Computed values

- W(110) (clean surface), reaction Hf(MeCp)2Me(OMe) → C14H19HfO* + H* (by C-H scission; Hf(MeCp)2Me(OMe) = methoxo(methyl)bis(methylcyclopentadienyl)hafnium) at a full inhibitor layer of aniline (bound by aniline → C6H6N* + ½ H2; 2.0 per nm²), at a gas pressure of 10 Pa, in a 1.48 nm² simulation cell: transition-state theory on r2SCAN+rVV10 (remark: not checked against measurements; assumes that the H is carried off; with estimated vibrations) log10 of the site-normalized net reaction rate in s⁻¹ at 150 °C, with competing channels neglected 1.8, log10 of the site-normalized net reaction rate in s⁻¹ at 250 °C, with competing channels neglected 0.6, log10 of the site-normalized net reaction rate in s⁻¹ at 350 °C, with competing channels neglected -0.1
- Ru(0001) (clean surface), reaction [C2H5S]* + Ru(EtCp)2 → EtCp* + [C2H5S]Ru(EtCp) (Ru(EtCp)2 = bis(ethylcyclopentadienyl)ruthenium) at a full inhibitor layer of diethyl disulfide (bound by Et2S2 → 2 C2H5S*; 2.5 per nm²), at a gas pressure of 10 Pa, in a 1.57 nm² simulation cell: transition-state theory on rev-vdW-DF2//r2SCAN+rVV10 (remark: not checked against measurements; from a constrained structure, not a true saddle; the final products' energy is unknown; with estimated vibrations) log10 of the site-normalized net reaction rate in s⁻¹ at 150 °C, with competing channels neglected -42.3, log10 of the site-normalized net reaction rate in s⁻¹ at 250 °C, with competing channels neglected -34.5, log10 of the site-normalized net reaction rate in s⁻¹ at 350 °C, with competing channels neglected -29.2
- amorphous SiO2 surface bearing 4.1 OH groups per nm², reaction Ru(C6H6)(chd) → Ru(C6H6)* + chd (Ru(C6H6)(chd) = (benzene)(1,3-cyclohexadiene)ruthenium) at a full inhibitor layer of (dimethylamino)trimethylsilane (bound by SiMe3(NMe2) + H* → SiC3H9* + C2H7N; 2.8 per nm²), less one molecule per cell,, at a gas pressure of 10 Pa, in a 1.45 nm² simulation cell: transition-state theory on ωB97M-V//r2SCAN+rVV10 (remark: not checked against measurements; no saddle was found; one patch of a glass that a learned potential made; the products lie above the transition state; the slab has a lower form; with estimated vibrations) log10 of the site-normalized net reaction rate in s⁻¹ at 150 °C, with competing channels neglected -30.2, log10 of the site-normalized net reaction rate in s⁻¹ at 250 °C, with competing channels neglected -23.7, log10 of the site-normalized net reaction rate in s⁻¹ at 350 °C, with competing channels neglected -19.3
- amorphous Si3N4 with 4.3 NH2 and 4.3 NH per nm², reaction Zr(NMe2)4 → ZrC8H24N4* (in which the surface's N-Si bond parts; Zr(NMe2)4 = tetrakis(dimethylamido)zirconium), 1.16 nm² cell, gas at 10 Pa: transition-state theory on r2SCAN+rVV10 (remark: this method missed its lab check on sticking probabilities; its edge-sharing tetrahedra may be unusually reactive; one patch of a glass that a learned potential made; other bonds change too; the slab has a lower form; with estimated vibrations) log10 of the site-normalized net reaction rate in s⁻¹ at 150 °C, with competing channels neglected -8.2, log10 of the site-normalized net reaction rate in s⁻¹ at 250 °C, with competing channels neglected -7.9, log10 of the site-normalized net reaction rate in s⁻¹ at 350 °C, with competing channels neglected -7.6, log10 of the site-normalized net reaction rate in s⁻¹ at 450 °C, with competing channels neglected -7.5
- amorphous Al2O3 surface bearing 7.2 OH groups per nm², reaction O-H* + MoO2Cl2 → O-MoO2Cl* + HCl at a full inhibitor layer of trichloro(propyl)silane (bound by Si(nPr)Cl3 + H* → SiC3H7Cl2* + HCl; 2.7 per nm²), at a gas pressure of 10 Pa, in a 1.11 nm² simulation cell: transition-state theory on ωB97M-V//r2SCAN+rVV10 (remark: not checked against measurements; from a constrained structure, not a true saddle; one patch of a glass that a learned potential made; the separated products may be too high; the slab has a lower form; with estimated vibrations) log10 of the site-normalized net reaction rate in s⁻¹ at 250 °C, with competing channels neglected -3.6, log10 of the site-normalized net reaction rate in s⁻¹ at 400 °C, with competing channels neglected -3.1, log10 of the site-normalized net reaction rate in s⁻¹ at 550 °C, with competing channels neglected -2.7
- amorphous HfO2 surface bearing 6.7 OH groups per nm², reaction O-[C4H12NSi]* + HfCp(OMe)3 → O-Hf(C5H5)(OMe)2* + [C4H12NSi]OMe (HfCp(OMe)3 = (cyclopentadienyl)trimethoxohafnium) at a full inhibitor layer of bis(dimethylamino)dimethylsilane (bound by SiMe2(NMe2)2 + H* → SiC4H12N* + C2H7N; 1.7 per nm²), at a gas pressure of 10 Pa, in a 1.19 nm² simulation cell: transition-state theory on optB88-vdW//r2SCAN+rVV10 (remark: not checked against measurements; no saddle was found; one patch of a glass that a learned potential made; the products lie above the transition state; with estimated vibrations) log10 of the site-normalized net reaction rate in s⁻¹ at 150 °C, with competing channels neglected -5.3, log10 of the site-normalized net reaction rate in s⁻¹ at 250 °C, with competing channels neglected -5.7, log10 of the site-normalized net reaction rate in s⁻¹ at 350 °C, with competing channels neglected -6.0
- bare Mo(110), reaction [C4H9S]* + Hf(NMe2)4 → NMe2* + [C4H9S]Hf(NMe2)3 (Hf(NMe2)4 = tetrakis(dimethylamido)hafnium) at a full inhibitor layer of butanethiol (bound by BuSH → C4H9S* + ½ H2; 5.9 per nm²), less one molecule per cell,, 1.54 nm² cell, gas at 10 Pa: transition-state theory on optB88-vdW//r2SCAN+rVV10 (remark: not checked against measurements; from a constrained structure, not a true saddle; the final products' energy is unknown; with estimated vibrations) log10 of the site-normalized net reaction rate in s⁻¹ at 150 °C, with competing channels neglected -58.5, log10 of the site-normalized net reaction rate in s⁻¹ at 250 °C, with competing channels neglected -48.5, log10 of the site-normalized net reaction rate in s⁻¹ at 350 °C, with competing channels neglected -41.7
- bare TiN(100), reaction aniline → C6H6N* + H* (by C-H scission, with the H going to the surface's N), 1.16 nm² cell, gas at 10 Pa: transition-state theory on rev-vdW-DF2//r2SCAN+rVV10 (remark: this method missed its lab check on sticking probabilities; the product can fall back, so it assumes a further step that takes 1 s; with estimated vibrations) log10 of the site-normalized net reaction rate in s⁻¹ at 150 °C, with competing channels neglected -16.0, log10 of the site-normalized net reaction rate in s⁻¹ at 250 °C, with competing channels neglected -15.5, log10 of the site-normalized net reaction rate in s⁻¹ at 350 °C, with competing channels neglected -15.2, log10 of the site-normalized net reaction rate in s⁻¹ at 450 °C, with competing channels neglected -15.0